compound & symmetry & system & method & remark & formation enthalpy [eV atom⁻¹] \\
\hline
Ba$_{4}$Si$_{2}$Te$_{5}$S$_{3}$ & P1, triclinic & - & DFT-HSE06 & doubtful: it includes the strain energy of another functional's geometry & -1.45 \\
rubidium potassium zinc germanide RbKZnGe & Amm2, orthorhombic & - & DFT-r2SCAN & - & -0.19 \\
ordered In$_{0.875}$Ga$_{0.125}$Se & Cm, monoclinic & two-dimensional (2D) nanosheet, layer number N = 1 & HSE06+D3(BJ) & doubtful: it includes the strain energy of another functional's geometry & -0.50 \\
ordered CdS$_{0.75}$Se$_{0.25}$ & Cm, monoclinic & - & WC & doubtful: it includes the strain energy of another functional's geometry & -0.61 \\
Rb$_{2}$WClI$_{2}$Br$_{3}$ & Fmm2, orthorhombic & - & optB88-vdW & doubtful: it includes the strain energy of another functional's geometry & -1.29 \\
intermetallic RuCo$_{4}$Cu$_{4}$ & I4/mmm, tetragonal & - & DFT-PBEsol & - & 0.21 \\
RhAsS & P2$_{1}$3, cubic & - & DFT (LDA) & - & -0.77 \\
In$_{5}$SnSb$_{3}$Te & P1, triclinic & - & DFT-PBEsol & - & -0.08 \\